When a Si atom (in ClSi; bonded to Cl, and to 2 Ru of the surface) of reacted Si2Cl6 (split into Cl3Si2 (on Ru) and 3 × Cl (on Al and Ru)) on pristine RuAl (110) facet (coverage = 1.00/nm2) is calculated with r2SCAN+rVV10 (remark: other products may be lower), the d(Si–Cl) is 2.03 Å, the minimum Si–Ru bond distance to the substrate is 2.22 Å, the maximum Si–Ru bond distance to the substrate is 2.27 Å and the Δz above the uppermost heavy atom of the adsorbate-free surface is 1.8 Å.

When a Si atom (in ClSi; bonded to Cl, and to 4 W of the surface) of reacted Si2Cl6 (split into ClSi (on W), Cl2Si (on W) and 3 × Cl (on W)) on bare W(110) (coverage 0.88 per nm²) is calculated with r2SCAN+rVV10 (remark: other products may be lower), the d(Si–Cl) is 2.05 Å, the minimum Si–W bond distance to the substrate is 2.43 Å, the maximum Si–W bond distance to the substrate is 2.82 Å and the Δz above the uppermost heavy atom of the adsorbate-free surface is 1.8 Å.